Calculated properties

crystal, method, remark, log10 of the forward rate constant in s⁻¹ at 200 °C, log10 of the forward rate constant in s⁻¹ at 300 °C, log10 of the forward rate constant in s⁻¹ at 400 °C, "log10 of the site-normalized backward rate constant in s⁻¹ at unit coverages, 300 °C"
CHCHCHCCH dissociation into CHCHCH and CHC on the Si-terminated (011) surface of MnP-type RhSi (lattice axes b < a < c), harmonic transition-state theory on optB88-vdW//rev-vdW-DF2, the same calculation in rev-vdW-DF2 missed its lab check on barriers, -0.3, 2.1, 3.8, 3.3